crystal & space group & case & theory & result \\
\hline
HfRuGa5 & P4/mmm & - & vdW-DF3-opt1 & density of states within about 0.2 eV of the Fermi level 0.379 states/eV per atom \\
LaPt$_2$ScZn & I$\bar{4}$m2 & +1.5% biaxial strain parallel to (001) & HSE06 & density of states within about 0.2 eV of the Fermi level 0.538 states/eV per atom; energy relative to the unstrained cell 3.940 meV/atom; mean in-plane stress, positive in tension 1.859 GPa \\
CaIr$_2$PbSi & I4mm & at the lattice parameters of CaIr$_2$SiGe & HSE06 & density of states within about 0.2 eV of the Fermi level 0.208 states/eV per atom \\
GaInTi$_2$ & P4/mmm & at the lattice parameters of Ti$_2$InAl & WC & density of states within about 0.2 eV of the Fermi level 0.744 states/eV per atom; mean Fermi velocity 3.361 10⁵ m/s \\
Al$_2$PdZr$_2$ & P4/mbm & - & LDA & density of states within about 0.2 eV of the Fermi level 0.482 states/eV per atom \\
damiaoite (In$_2$Pt) & - & +2.25% [110] uniaxial strain, lateral dimensions fixed & PBEsol & density of states within about 0.2 eV of the Fermi level 0.386 states/eV per atom; mean Fermi velocity 11.14 10⁵ m/s; energy relative to the unstrained cell 5.217 meV/atom; uniaxial stress, positive in tension 3.303 GPa \\
Ta2WNbC4 & Cmmm & - & rev-vdW-DF2 & density of states within about 0.2 eV of the Fermi level 0.344 states/eV per atom \\
AuBr$_3$ClRb$_2$ & Amm2 & - & HSE06 & density of states within about 0.2 eV of the Fermi level 0.445 states/eV per atom \\